pristine Co(0001), band of the symmetric Co-Cl stretch of Cl bonded to three Co (mixed with the motion of the slab's own bonds; one mode per cell) at the reacting site after the step MoOCl4 → MoOCl3* + Cl*, slab model with a cell area of 0.8 nm² by r²SCAN+rVV10 (remark: not checked against measurements; the product may have lower forms) → infrared intensity (per cell, field normal to the surface) 2.7 km/mol
hafnium zirconate (HfZrO4) in Pc, #7, Hf-site Ga next to Hf-site W, polar orthorhombic phase, Hf and Zr in alternate (001) planes, charge -1, spin 1, about C1 symmetry, nucleus: Zr with 7 O at 2.02 to 2.31 Å, 3.41 Å from the atom with the most spin by HSE06 hybrid DFT (remark: hardly checked against measurements for such a metal; the isotropic part lacks core polarization) → axial ⁹¹Zr hyperfine coupling b (A∥ = a + 2b) 0.25 MHz
a-In–Ga–Zn–O with cation ratio In:Ga:Zn = 1:1:4, O atom (bonded to 2 In and 2 Zn; 3.36 Å from the defect) at an O vacancy (charge +2; the missing O was bonded to 1 In and 2 Zn; nearest metals Zn at 1.9 Å, Zn at 2.2 Å, Zn at 2.6 Å, In at 3.0 Å and In at 3.4 Å) by HSE06 on r²SCAN geometries (remark: such values missed their lab check; a learned potential made the glass) → quadrupole coupling C_Q of ¹⁷O -2.47 MHz
Σ5 (310)[001] symmetric tilt coincidence-site-lattice boundary in CsCl-type IrAl with Ag occupying the Ir site, Γ = 1/0.85 atoms/nm² by DFT (PBEsol) (remark: not checked against measurements) → Rice-Wang change in the work of separation per solute atom (negative if embrittling) (solute left where the cleavage finds it) -0.84 eV
the gas-phase protolysis TaBr5 + CH3SH → Ta(CH3S)Br4 + HBr by PW6B95-D3(BJ)//ωB97X-D3(BJ) (remark: the same calculation in ωB97M-V missed its lab check on activation energies; the saddle lies below the separated products) → activation enthalpy at 298 K (from separated reactants, singlet path) 11.0 kJ/mol
MoBr4(ads) on NH-precovered Mo(110) with a NH areal density of 10.7 × 10^14 cm⁻², periodic surface cell of 1.12 square nanometres by RPBE//rev-vdW-DF2 (remark: the same calculation in rev-vdW-DF2 missed its lab check on clean surfaces; an adsorbed state may be short-lived) → adsorption energy (negative if bound) -0.72 eV
the product complex of the gas-phase protolysis Rh(EtCp)(chd) + HBr → Rh(chd)Br + EtCpH, singlet; EtCpH: 1-ethylcyclopentadiene, chd: 1,3-cyclohexadiene by ωB97M-V//ωB97X-D3(BJ) (remark: not checked against measurements) → enthalpy at 298 K relative to the separated reactants -35.4 kJ/mol
bulk InP (F-43m) in which Sc substitutes for 6.25% of the In (N_Sc = 1.2×10²¹ cm⁻³), periodic dopant array, charge state q = 0, cell fixed to the undoped r2SCAN+rVV10 lattice, no SOC by LAK on r²SCAN geometries (remark: not checked against measurements) → mean energy of the second-lowest Sc d level in the conduction band (above the valence band edge) 4.20 eV, bottom of the second-lowest Sc d level in the conduction band (above the valence band edge) 4.00 eV, top of the second-lowest Sc d level in the conduction band (above the valence band edge) 4.37 eV, filling of the second-lowest Sc d level in the conduction band 0.0 %, share on Sc of the second-lowest Sc d level in the conduction band 31 %